Computed values

With GGA-PBE, we obtain for BaSrTi2O6 (Pm) (4 GPa) a cell parameter a of 3.979 angstrom, a unit cell dimension b of 3.940 angstrom, a length of lattice vector c of 7.943 angstrom, a mass per unit volume of 5.556 g cm⁻³, an average nearest-neighbour interatomic distance of 2.064 angstrom and a minimum first-shell distance around Ba of 2.773 angstrom.